Calculated properties

Cu impurity in the coherent twin boundary (Σ3 [1-10](111) symmetric tilt) of FCC Ir, substituting for Ir, 3.12 solute atoms per nm² by r²SCAN -> minimum Cu-Ir distance 2.71 Å, Bader charge on the copper solute 0.38 e, grain boundary expansion relative to the clean boundary, measured along the boundary normal -0.04 Å
monoclinic hafnium oxide, vanadium dopant on a Hf site, charge +1 by PBEsol -> V–O distance (7th nearest O atom) 2.37 Å, bond-stretching force constant k between V and its 7th closest O atom -4.0 eV/Å²
gaseous MoHF2, name: difluorohydridomolybdenum by ωB97M-V//ωB97X-D3(BJ) -> cation relaxation energy (E_relaxed − E_neutral geometry) -0.39 eV, change in anion energy upon geometry optimization from the neutral structure -0.45 eV
tetragonal La2Ni5C3 (P4/mbm), r2SCAN structure by LAK + Boltzmann transport with a constant mean free path (remark: not checked against measurements) -> Δρ⊥/ρ0 (orbital, averaged over three axes, Bλ = 100 T·nm) 3.7 %, Δρ⊥/ρ0 (orbital, averaged over three axes, Bλ = 1000 T·nm) 100 %, longitudinal orbital magnetoresistance Δρ/ρ at Bℓ = 100 T nm, averaged over three axes 1.3 %, longitudinal orbital magnetoresistance Δρ/ρ at Bℓ = 1000 T nm, averaged over three axes 16 %
bare Pt(111), reaction MoOF4 → MoOF3* + F*, 1.07 nm² cell by r2SCAN+rVV10 (remark: this method missed its lab check on barriers; its electronic state is in doubt) -> activation barrier from the adsorbed state 0.74 eV, ΔETS (vs. separated reactants) 0.08 eV
hydroxylated low-cristobalite SiO2(101) with 4.9 non-geminal silanols per nm², etch step (*CH2)2(*O)SiF + HCl(g) → (*CH2)(*O)SiClF + *CH3 (HCl breaking the Si-C back bond; CH2 in place of two of the site's O neighbours), 1.63 nm² cell by rev-vdW-DF2//r2SCAN+rVV10 (remark: r2SCAN+rVV10 missed its lab check on barriers) -> activation energy from the adsorbed state 1.95 eV, apparent activation barrier relative to the separated reactants 1.47 eV, backward reaction barrier 1.37 eV
amorphous In-Ga-Zn oxide (In:Ga:Zn = 1:4:1), O atom (bonded to 2 Ga and 1 Zn at 1.81 to 1.99 Å), defect-free, quenched sample 1 by HSE06 on r2SCAN geometries (remark: such values missed their lab check; a learned potential made the glass) -> oxygen-17 quadrupolar coupling C_Q 5.24 MHz
amorphous GeS2, reaction Ge-S + H2O → Ge-OH + H-S of one molecule with one Ge-S bond, at one 2.15 Å bond picked for a low transition state, with the attacked Ge bonded to 3 S, and the leaving S to 2 Ge at an angle of 105° to the bond by rev-vdW-DF2 on r2SCAN+rVV10 geometries (remark: not checked against measurements; a learned potential made the glass) -> pre-reaction complex (PRC) formation energy from the free gas molecule and the empty glass host -1.22 eV
gaseous NI, name: nitrogen monoiodide by ωB97M-V//ωB97X-D3(BJ) (remark: spin-contaminated) -> I 5p contribution to the orbital from which the electron is removed in vertical ionisation 75 %, N 2p contribution to the orbital from which the electron is removed in vertical ionisation 24 %, root-mean-square (RMS) radius of the orbital from which the electron is removed in vertical ionization 1.6 Å
amorphous indium gallium zinc oxide (In:Ga:Zn = 1:2:1 in atomic ratio) with interstitial oxygen, at a site where it rests at charge 0 as a peroxide ion, with O bonded to Ga at 1.89 Å, Zn at 2.09 Å, and O bonded to Zn at 2.03 Å, In at 2.16 Å by HSE06 (relaxed in HSE06) (remark: a learned potential made the glass; not checked against measurements, and a related check on crystals missed; one site in one model; a lower form of another sort isn't counted) -> transition level ε(-1/0) measured down from the CBM 0.32 eV, transition level ε(-2/-1) measured down from the CBM 1.99 eV, transition level ε(-1/0) measured from the VBM 2.63 eV, transition level ε(-2/-1) measured from the VBM 0.96 eV
amorphous InGaZnO4 of low density (4.75 g/cm³), O atom (bonded to 1 In and 2 Ga at 1.86 to 2.12 Å), defect-free, quenched sample 6 by HSE06 on r2SCAN geometries (remark: such values missed their lab check; a learned potential made the glass) -> oxygen-17 quadrupolar coupling C_Q 5.24 MHz
amorphous SiO2 with one OH group to six Si (modelled as Si36O75H6), one NH3 molecule, at one cell's lowest site, centred 2.25 Å from the nearest atom of the undisturbed glass, closest contact N to H 1.60 Å by r2SCAN on r2SCAN+rVV10 geometries (remark: not checked against measurements; the glass is a bond-switching model) -> solution energy E_sol (gas-phase reference, negative = bound) -0.64 eV
unimolecular decomposition of NFCl(g) to NF(g) and Cl(g) by CCSD(T)//ωB97X-D3(BJ) (remark: not checked against measurements) -> bond dissociation energy (BDE) at 0 K 1.94 eV
substitutional Si on the Al sublattice at the L12 Al3Sc Σ11[1-10](113) STGB, one solute atom per 1.11 nm² by r²SCAN (remark: not checked against measurements) -> impurity segregation energy at the most favourable site with respect to a substitutional lattice site in bulk Al3Sc (negative = exothermic) -0.31 eV
the CsCl-type RuAl(110) / 3 atomic planes of Ta-terminated rock-salt TaN(111) / CsCl-type RuAl(110) junction, listed from the bottom up, matched at 8:12:8 surface cells, strained by up to 3%, each crystal's close-packed rows turned from the last one's by 7° then 7° by r²SCAN (remark: an idealized interface) -> net Bader charge per unit area of the lower RuAl -4.0 e/nm², σ_Bader(TaN) 7.9 e/nm², Bader-partitioned net charge per unit area of the upper RuAl -4.0 e/nm²
aqueous conversion of [In(C5H10NO2S)(H2O)4]²⁺ (pentagonal bipyramidal, singlet, ligand bound by 1 amine N, 1 carboxyl O and 1 thioether S) to [In(C5H10NO2S)(H2O)3]²⁺ (octahedral, singlet, ligand bound by 1 amine N, 1 carboxyl O and 1 thioether S), balanced by liquid water; ligand, in any protonation state: L-methioninate by PBE0-D3(BJ)/SMD//B3LYP-D4 with no outer waters (remark: not checked against measurements) -> change in standard Gibbs free energy at 25 °C -14.3 kJ/mol
Si(100)-(2×1) bearing one H and one OH per dimer, with the OH groups lined up along one side of the row, etch step (*Si)2(*SiH)Si(OH) + HF(g) → (*Si)2(*SiH)SiF + H2O(g) (HF replacing OH), 1.18 nm² cell by r2SCAN+rVV10 (remark: this method missed its lab check on barriers) -> activation energy from the adsorbed state 0.86 eV, apparent activation barrier relative to the separated reactants 0.13 eV, reverse activation energy from the adsorbed products 0.91 eV
bare bixbyite In2O3(111), ligand transfer O* + TiF4 → O-TiF3* + F*, which hands F to a top In atom (originally bonded to 5 O), 1.78 nm² cell by r2SCAN+rVV10 (remark: not checked against measurements; a higher saddle may lie on the way; the ligand ends on another atom) -> activation energy from the adsorbed state 0.50 eV, apparent activation barrier relative to the separated reactants -1.45 eV, backward reaction barrier 0.11 eV
process RhCl(g) + e⁻ → Rh(g) + Cl⁺(g) + 2e⁻ by CCSD(T)//ωB97X-D3(BJ) (remark: not checked against measurements; a ground state's spin is unsure; an atom's spin-orbit lowering may be too small) -> 0 K thermochemical threshold energy 16.37 eV
P substituting for Al at the coincidence interface of RuAl(110) with Si-terminated 3C-SiC(111), one solute atom per 1.64 nm², matched at 13:20 surface cells, rotated by 16.1°, SiC strained by 0.8% and -1.3% by r²SCAN (remark: not checked against measurements; an idealized interface, with no sites tried inside the SiC; the host has moments that may be an artifact; includes a transfer of charge that parted faces wouldn't have) -> E_seg at the SiC fracture surface vs. a bulk RuAl substitutional site (negative = bound) 1.25 eV
gaseous Ir(OAc), name: (acetato)iridium by PBE0-D3(BJ)//ωB97X-D3(BJ) (remark: not checked against measurements; a ground state's spin is unsure) -> AIE 7.57 eV, E(neutral) − E(anion) with both at the neutral equilibrium geometry 1.24 eV, adiabatic electron affinity including structural rearrangement of the anion 1.84 eV, vertical detachment energy of the rearranged anion 2.21 eV
zinc-blende indium phosphide, Vac_In–H_i pair, charge -2, C3v symmetry, local vibrational mode: the 3rd highest of 3, mostly of atoms other than the defect's H, in a phonon gap by RPBE at r2SCAN's lattice (remark: its lab check passed, but had no case like this) -> harmonic mode frequency ω (64-site supercell, Brillouin zone sampled at one point) 200 cm⁻¹
copper (110) surface, bare before adsorption, with 1.4 × 10¹⁴ S atoms/cm² adsorbed, reaction S(g) → S(surface), 0.72 nm² cell by rev-vdW-DF2//r2SCAN+rVV10 (remark: r2SCAN+rVV10 missed its lab check) -> mean energy change of the reaction on going from zero to this coverage -4.91 eV
CHC adsorbed on the Al-terminated Al3Ta(110) surface by rev-vdW-DF2 -> shortest C-Ta distance (adsorbate C, surface Ta) 2.02 Å, shortest C-Al distance (adsorbate C, surface Al) 2.09 Å, C–C bond distance in the adsorbate 1.36 Å, C–H bond length in the adsorbate 1.09 Å